Simulation summary

1. amorphous phase of GeS2, one N2 molecule: PBE0-D3(BJ) on r2SCAN+rVV10 geometries (remark: not checked against measurements; a learned potential made the glass) solution energy at the lowest site (from the free gas, negative if bound, median over 5 cells) -0.22 eV